Simulation summary

PBEsol predicts that the RuIn3 (100) surface (Pnma) (10.9 Å thick) has a surface energy of 1.39 J/m2.
HSE06 predicts that Bi substituting for Te (site 2 of 4) in Tl2SnTe5 (Fmmm) (1 in 20) has a calculated gap between filled and empty levels of 0.000 eV.
r2SCAN gives the Pt3Au (110) surface (P4/mmm) (7.9 Å thick) a surface energy of 1.77 J/m2.
r2SCAN predicts that the HfNbInC (11-20) surface (P-3m1) (8.1 Å thick) has a calculated band gap of 0.00 eV.
optB88-vdW gives the (010) surface of Ag2Nb3Se6Te (Amm2) (15.2 Å film) (remark: doubtful: it includes the strain energy of another functional's geometry) a surface energy of 0.91 J/m2.
MACE-MPA-0 (machine-learned potential) gives neutral arsenic on the aluminum site (As_Al) (site 1 of 5) in GaAl5As5Sb (P3m1) (supercell size: 48 atoms, reference: pure elements) a formation energy of 1.90 eV.
PBEsol gives a neutral germanium monovacancy (V_Ge) in CaCoNiGe2 (I-4m2) (supercell size: 25 atoms, reference: pure elements) a formation energy of 2.89 eV.
r2SCAN gives As substituting for Pd in B2 PdCu (Pm-3m) (1 in 16) a lattice constant a of 2.981 Å, a mean distance from the doped site to its 8 nearest neighbours of 2.570 Å and a change in volume per atom of 0.116 %.
OFR2 gives Pb substituting for Rh in Ca2Rh (Fm-3m) (1 in 16) a density of states within about 0.4 eV of the Fermi level of 0.544 states/eV per atom.
HSE06 predicts that the (001) surface of MnIr4 (I4/m) (3.8 Å film) (remark: not the ground state; doubtful) has a work function of 5.06 eV.
r2SCAN+SOC gives tantalum replacing scandium (Ta_Sc) in YScPd (P31m) (1/9 substitution) (remark: doubtful: it includes the strain energy of another functional's geometry) a substitution energy of 1.34 eV.
PET-MAD-S 1.6 (machine-learned potential) predicts that HfSnS4 (Imma) has a shear modulus (Hill average) of 27.74 GPa, a Young's modulus (Hill average) of 68.87 GPa, a highest zone-centre vibration of the computed cell of 333.6 cm⁻¹, an energy of mixing from SnS2 and HfS2 in the Fd-3m structure of 35.73 meV/atom, a Poisson's ratio (Hill average) of 0.241 and a longitudinal speed of sound in a polycrystal of 4.025 km/s.
r2SCAN predicts that the NbO-type tungsten mononitride (110) surface (9.6 Å thick) has a surface energy of 3.57 J/m2.
HSE06 gives the (110) face of lithium chloride (LiCl) (F-43m) (15.4 Å thick) an ionization energy of 8.52 eV.
r2SCAN predicts that a neutral magnesium monovacancy (V_Mg) (13-fold site) in Mg2ZrRh (P4mm) (simulation box of 32 atoms) has a mean outward shift of the defect site's first shell of neighbours of -0.017 Å and a largest shift of a host atom of 0.278 Å.
HSE12s predicts that La3Pt9ZnB2 (P-3m1) has a density of states within about 0.4 eV of the Fermi level of 0.171 states/eV per atom.
HSE06 gives germanium replacing niobium (Ge_Nb) in cubic perovskite BaNbO3 (25% Ge doping) a density of states within about 0.4 eV of the Fermi level of 0.263 states/eV per atom.
PBEsol predicts that a neutral silicon monovacancy (V_Si) (site 4 of 4) in Co3NiSi8 (C2/m) (simulation box of 36 atoms) has a mean outward shift of the defect site's first shell of neighbours of -0.023 Å and a largest shift of a host atom of 0.125 Å.
rVV10 gives chromium replacing tin (Cr_Sn) in 4H-tin disulfide (P63mc) (1/8 substitution) (remark: doubtful: the cell isn't fully relaxed) a net spin moment of the cell of 2.069 μB and a largest spin moment on one atom of 2.349 μB.
rMS-RPBEl predicts that the K2MgGeS4 (100) surface (C2) (7.1 Å thick) (remark: doubtful: it includes the strain energy of another functional's geometry) has a surface energy of 0.06 J/m2.
r2SCAN+D3(BJ) gives the (11-20) surface of TiAgIn (P63/mmc) (7.0 Å film) a work function of 4.53 eV.
SevenNet-l3i5 (machine-learned potential) gives a neutral hydrogen monovacancy (V_H) in Li4HF3 (Pm-3m) (supercell size: 32 atoms, reference: pure elements) a formation energy of 0.57 eV.
HSE12s gives the V4GeSiN2 (11-20) surface (P-6m2) (4.4 Å thick) a work function of 4.09 eV.
PBEsol+D3(BJ) predicts that the SrCaNI (11-20) surface (R-3m) (9.6 Å thick) has an ionization energy of 2.95 eV.